DFT results

intermetallic MgScGa (P63/mmc, No. 194), (10-10)-oriented surface, 8.2 Å thick layer by HSE12s → electron work function 3.88 eV
KNa2Au3C6 (potassium sodium gold carbide) (C2/m, No. 12) by GGA-PBEsol → direction-averaged hole mass m_h (harmonic mean) 0.753 m_e, polycrystalline shear modulus in the Voigt-Reuss-Hill approximation 21.91 GPa, Hill Young's modulus E_H 56.62 GPa, maximum zone-centre vibrational frequency of the computational cell 1995 cm-1, alloy formation enthalpy from the P4/mmm parent compounds NaAuC2 and KAuC2 15.24 meV/atom, Hill-averaged Poisson ratio 0.292